DFT results

r2SCAN gives a neutral gallium vacancy in cubic WMn2Ga in Fm-3m (32-atom cell, from the pure elements) (remark: doubtful) a defect formation energy of 2.4 eV.